With harmonic transition-state theory on RPBE//rev-vdW-DF2, we obtain for the conversion of surface-bound CH3OH to surface-bound CH3O and one H adatom on Ir(211) with acac preadsorbed at an areal density of 1.6 nm⁻² (1.82 nm² cell, acac: acetylacetonate) (remark: the layer has a lower arrangement that the search missed; the barrier may be too high, as the path starts above the reactants' lowest state; the search may have missed a lower arrangement of the layer) a 200 °C forward rate constant, log10(k/s⁻¹) of 9.0, a 300 °C forward rate constant, log10(k/s⁻¹) of 9.7, a 400 °C forward rate constant, log10(k/s⁻¹) of 10.3 and a common logarithm of the rate constant of the back reaction in s⁻¹ per site, at 300 °C and unit coverages of 3.6.
With r2SCAN+rVV10, we obtain for a single Sb adatom on W(211) (remark: not checked against measurements; the program warned about an electronic state; the slab's magnetism may be an artefact) an adsorption energy referenced to the isolated gas-phase atom (negative if bound) of -5.368 eV.
With optB88-vdW//rev-vdW-DF2, we obtain for the reaction MoF5(g) + 13/4 SiH3N(CH3)2(g) → MoSi2(s) + 5/4 SiF4(g) + 13/4 HN(CH3)2(g) + 13/4 H2(g) (remark: this method missed its lab check, putting depositions too far uphill) a ΔE_el for the reaction of -6.06 eV, a ΔG at 200 °C with each gas at 1 bar of -7.43 eV, a ΔG at 300 °C with each gas at 1 bar of -7.73 eV and a ΔG at 400 °C with each gas at 1 bar of -8.04 eV.
Calculations on a Cl atom (bonded to 3 Ta of the surface; one of 5 alike) of reacted Si2Cl6 (split into ClSi (on Ta), 5 × Cl (on Ta) and Si (on Ta)) on bare Ta(110) (coverage 0.81 per nm²) with r2SCAN+rVV10 (remark: other products may be lower) yield a shortest Cl–Ta bond length to the surface of 2.52 Å, a d_max(Cl–Ta) to the surface of 2.68 Å and a perpendicular height above the outermost heavy atom of the adsorbate-free substrate of 1.9 Å.
Calculations on the reactant complex of the gas-phase ligand exchange Sn(C2H5)2(CH3)2 + Zn(C2H5)2 → Sn(C2H5)3(CH3) + Zn(C2H5)(CH3) (singlet) with r2SCAN-D4//ωB97X-D3(BJ) (remark: not checked against measurements) yield an enthalpy change from the free reactants at 298 K of -15.1 kJ mol⁻¹.
Calculations on a defect pair of a P dopant on a Si site and a Sc dopant on a Si site (P(Si)–Sc(Si)) in 4H-SiC (lowest-energy configuration for each charge state) with HSE06 hybrid DFT (remark: not checked against measurements) yield a lowest principal elastic dipole moment at charge +1 and E_F = E_v (positive sign: defect expands the lattice) of 1.7 eV, a P_2 (principal elastic dipole components ordered P_1 ≤ P_2 ≤ P_3, positive = expansive), q = +1, E_F = E_VBM of 11.1 eV and a maximum principal elastic dipole, charge +1, E_F − E_VBM = 0 (positive for expansion) of 15.0 eV.
Calculations on the aqueous cleavage of the Ge-Ge bond of GeH(GeH3)2-GeH3 (a cluster model of germanium) by OH⁻ with N(CH3)4⁺ (3 further explicit waters, etchant at 1 mol/L, its parts already together, direct path with no adduct) with PBE0-D3(BJ)/SMD//B3LYP-D4 (remark: this method missed its lab check) yield a relative Gibbs energy of the pre-reactive complex (25 °C, separated reactants as zero) of 24.8 kJ mol⁻¹, a Gibbs energy with respect to the infinitely separated reactants of the intermediate with the bond cleaved and a new group attached to the centre at 25 °C of 82.6 kJ mol⁻¹, a Gibbs free energy of the second transition state (H transfer) relative to the separated reactants at 25 °C of 100.9 kJ mol⁻¹ and a G(product complex) − G(separated reactants) at 25 °C of 48.4 kJ mol⁻¹.
With PBEsol ΔSCF on r2SCAN+rVV10 geometries, we obtain for a surface As atom (bonded to Ga and As, and to Cl of the adsorbate; 0.1 Å above the adsorbate-free surface's top heavy atom) beside reacted ClF3 (split into Cl (on As and In), F (on Ga), F (on In) and F (on Ga and In)) on In0.5Ga0.5As(110) (clean surface) (0.69 nm⁻² coverage) (remark: its lab check passed, but had no case like this; the alloy is an ordered stand-in; its calibration, in a metal, may not carry over; other products may be lower; less sure, as electrons probably drifted into a level that the hole pulls down) a binding energy E_b of the arsenic 3d5/2 level with respect to the vacuum level of the surface without adsorbates (calibrated to one measured line) of 46.81 eV.